Computed values

Calculations on SnPt10Ge (space group P-1) with PET-OMAD-S (machine-learned potential) yield a bulk modulus of 231 GPa. Calculations on AuBa2P (space group R3m) with PBEsol yield a bulk modulus of 29 GPa. Calculations on Zn2NiAg (space group P4/mmm) with PBEsol yield a bulk modulus of 140 GPa. Calculations on AgCaSrSb (space group F-43m) with AM05 yield a bulk modulus of 39 GPa. With rVV10, we obtain for ZrSc2N2 (space group R-3m) a bulk modulus of 134 GPa. With PBEsol, we obtain for NiPdSi2 (space group P4/mmm) (remark: doubtful: it relaxed to a cell whose proportions differ from the given one's by over 8%) a bulk modulus of 181 GPa. Calculations on AgBaP (space group P63/mmc) with PBEsol yield a bulk modulus of 59 GPa. With PBEsol, we obtain for Zn3CdGe2O8 (space group R-3m) a bulk modulus of 177 GPa. Calculations on PtGe3Se4Te4 (space group Cm) with rVV10 yield a bulk modulus of 32 GPa. With PET-OMat-S (machine-learned potential), we obtain for NaInTe2 (space group I-42d) a bulk modulus of 21 GPa. Calculations on Zr2Sn3S10 (space group P-3m1) with MACE-MPA-0+D3(BJ) (machine-learned potential) yield a bulk modulus of 48 GPa. Calculations on Cs5HBr4 (space group I4/m) with PBEsol yield a bulk modulus of 11 GPa.